Computed values

## alpha-Al2O3 (space group R-3c), point defect Zr_{Al}, charge -1, spin 1, about C3 symmetry, nucleus: O with 3 Al at 1.78 to 1.91 Å and 1 Zr at 2.12 Å, 2.12 Å from the atom with the most spin, mean of 3 alike
r2SCAN on HSE06 geometries results
quadrupole coupling eQVzz/h of ¹⁷O: 2.43 MHz
net spin on the atom (in its Voronoi cell): 0.103 electrons

## gas-phase reaction CFCl3 → CFCl2 + Cl
ωB97M(2)//PBE0-D3(BJ) results
bond dissociation enthalpy at 298 K: 314.9 kJ/mol